Compound, Symmetry, System, Theory, Remark, Isotropic ⁷³Ge hyperfine coupling a [MHz], Axial ⁷³Ge hyperfine coupling b (A∥ = a + 2b) [MHz]
diamond-cubic Ge, -, "C-N pair (C_Ge–N_Ge), at the measured lattice, charge -2, spin 1/2, about C1 symmetry, nucleus: Ge with 4 Ge at 2.45 to 2.48 Å, 4.32 Å from the atom with the most spin", HSE, probably depends on the cell's size; the isotropic part lacks core polarization, -8.29, -2.21
rutile GeO2, P42/mnm, "W on Ge's site, charge +1, spin 1/2, about D2h symmetry, nucleus: Ge with 6 O at 1.87 to 1.94 Å, 3.47 Å from the atom with the most spin, mean of 4 alike", r²SCAN on HSE06 geometries, the isotropic part lacks core polarization, -13.5, -0.42